## Au on Mo's site in free-standing monolayer 2H-MoSe2
r2SCAN+rVV10 results
remark: such values missed their lab check
transition level above valence band (+2/+1): -0.63 eV
transition level below conduction band (+2/+1): 2.20 eV
transition level relative to the vacuum level (+2/+1): -6.21 eV
transition level above valence band (+1/0): 0.29 eV
transition level below conduction band (+1/0): 1.28 eV
transition level relative to the vacuum level (+1/0): -5.29 eV